Simulation summary

Crystal  Case  Functional  Remark  Shortest adsorbate–surface In–Cl distance [Å]  Largest In-C bond length change, adsorbed minus free molecule [Å]
InMe3 adsorbed on chlorinated α-Al2O3(0001), with 5.1 terminal Cl and 5.1 bridging OH per nm²  associative (non-dissociative) adsorption at 0.73 nm⁻²  r2SCAN+rVV10  at best metastable, as a reacted form is lower in r2SCAN+rVV10  2.98  0.052